{"compound": "ZnMgO2", "space_group": "P3m1", "method": "DFT (r2SCAN)", "bulk modulus [GPa]": 137}
{"compound": "AlInV4C2", "space_group": "P-6m2", "method": "DFT (r2SCAN)", "bulk modulus [GPa]": 174}